Computed values

rev-vdW-DF2 predicts that the band of the rock of CH3 bonded to Si (the 2nd highest in wavenumber of 3 such; one mode per cell) at the reacting site after the step O-H* + O-SiMe2(NMe2)* → (O)2SiMe2* + HNMe2 (earlier: SiMe2(NMe2)2 binds at O-H and loses NMe2 as HNMe2) on amorphous SiO₂ slab bearing 4.1 OH per square nanometer of surface (1.5 nm² cell) (remark: not checked against measurements; one small patch, and a learned potential made the glass; the product may have lower forms) has an infrared intensity I_⊥ (per cell, field perpendicular to the surface plane) of 0.2 km/mol.